Simulation summary

crystal; space group; theory; bulk modulus [GPa]
KScZr2O6; Pmm2, no. 25; SevenNet-0 (machine-learned potential); 105